First-principles data

CuPN2 in I-42d by r²SCAN -> volume 10 Å³/atom
LaNi2Pb in Pmma by GGA-PBEsol -> energy of formation -0.4 eV/atom
CaMnSbH in No. 129 by GGA-PBEsol (remark: not the ground state) -> energy of formation -0.4 eV/atom
GdZn2SiGe in P4/mmm, 1 + 1 superlattice by GGA-PBEsol -> density of states within about 0.4 eV of the Fermi level 0.600 states/eV per atom, spin polarisation near the Fermi level -47.25 %, largest spin moment on one atom 6.744 μB
MgCdTe2 in P-3m1, 1 + 1 superlattice by GGA-PBEsol -> calculated band gap 0.0 eV
Ag₅Pd₅Sn₂ in No. 47, superlattice period 1 + 1 by rMS-RPBEl -> reflectance at 589 nm 66.79 %, extinction coefficient at 589 nm 3.795, refractive index at 193 nm 1.314, extinction coefficient at 193 nm 1.617
LaRhBN in P4/nmm by r²SCAN -> energy of formation -1.3 eV/atom
BaSr₂TeSeS in No. 1, superlattice period 1 + 1 by vdW-DF-cx -> calculated band gap 2.2 eV